- Ti<sub>9</sub>B<sub>4</sub>C<sub>7</sub> in R-3m: r²SCAN bulk modulus 260 GPa
- Pb<sub>6</sub>Cu<sub>2</sub>S<sub>7</sub> in R-3: r²SCAN formation energy -0.55 eV per atom
- BeAl<sub>4</sub>P<sub>4</sub>Se in Pmn2<sub>1</sub>: r²SCAN formation energy -0.77 eV per atom
- Pb2Sc12N8S3 in P-6m2: r²SCAN shear modulus 91 GPa, Young's modulus 220 GPa
- MnCr<sub>3</sub>O<sub>6</sub>(001) slab in P2<sub>1</sub>: RPBE adsorption energy of H by RPBE 0.21 eV
- KAgIn<sub>2</sub>S<sub>4</sub> in I-42m: GGA-PBEsol density 3.92 g/cm³, energy above competing phases 99 meV/atom
- BeCo35O36 in Pm: r2SCAN+U bulk modulus 145 GPa
- Sc<sub>2</sub>Cu<sub>2</sub>Ag in I4/mmm: r²SCAN density 6.38 g/cm³, energy above competing phases 39 meV/atom, cohesive energy 3.97 eV/atom, states at Fermi level 0.49 per eV per atom
- Sr<sub>2</sub>SeF<sub>2</sub>(0001) slab in P-3m1: r²SCAN surface energy 0.49 J/m²
- NiCuSi in P63/mmc: r²SCAN volume 11.2 Å³ per atom
- NiAl (nickel monoaluminide) in Cmcm: r²SCAN formation energy -0.49 eV per atom [measured: NiAl (β, Pm-3m): formation enthalpy = -118.5 kJ/mol]
- Sc<sub>5</sub>Zr<sub>7</sub>Ni<sub>8</sub>Cu<sub>4</sub>Sn<sub>12</sub> in Cm: r²SCAN energy above competing phases 3 meV/atom, cohesive energy 4.91 eV/atom, states at Fermi level 0.18 per eV per atom